Computed values

| Crystal | Space group | Case | Method | Remark | Result |
|---|---|---|---|---|---|
| Li4Zn4AsP3 | P-43m, No. 215 | substitutional Ag impurity at the Zn site (Ag_{Zn}), site fraction 1/8 | BLYP+D3(BJ) | doubtful: it includes the strain energy of another functional's geometry | substitution energy 1.06 eV |
| MnFe6(100) surface | C2/m, No. 12 | slab thickness = 8.9 Å | PBEsol | - | net magnetic moment 2.28 μB/atom |